First-principles data

Q: What does HSE06 give for BaPdS₂ (Cmcm)?
A: The calculated Eg is 1.15 eV.

Task: estimate the HSE06 result for BiHgAuS₃ (Cc).
Answer: calculated direct band gap 2.41 eV

Task: estimate the r2SCAN result for NaBiHf₂O₆ (Pmc2₁).
Answer: ε∞ (r2SCAN) 4.76

Task: estimate the r2SCAN result for Li₃Ni₄MnO₈ (I4/mmm).
Answer: formation enthalpy -1.62 eV per atom

Q: What does r2SCAN give for ScW₃OsB₅ (Cmcm) (spin polarisation off)?
A: The incompressibility is 313 GPa.

Q: What does r²SCAN+rVV10 give for RbBr₃ (Pnma)?
A: The magnetic moment is 0.00 Bohr magnetons per atom.

Q: What does r²SCAN+rVV10 give for tetragonal Mn₂NiGa (I4̄m2)?
A: The D_calc is 7.88 g/cc, the cohesive energy is 4.00 eV per atom and the total density of states (TDOS) at EF is 0.47 per eV per atom.

Q: What does r²SCAN+U+rVV10 give for V2F5 (C2)?
A: The D_calc is 3.94 g/cc, the energy relative to the most stable decomposition products is 21 meV atom⁻¹ and the total density of states (TDOS) at EF is 0.23 per eV per atom.

Q: What does PBE give for hP16-WB₃?
A: The average volume per atom is 9.2 A^3/atom.

Task: estimate the DD-r²SCANH with spin-orbit coupling result for Cs2ThCl6 (P-3m1).
Answer: calculated Eg 8.13 eV

Task: estimate the r²SCAN+U result for CoB2O4 (Pc).
Answer: calculated Eg 3.86 eV

Q: What does r²SCAN+U give for Rb3Li2Mn3O8 (P2)?
A: The average volume per atom is 17.5 A^3/atom.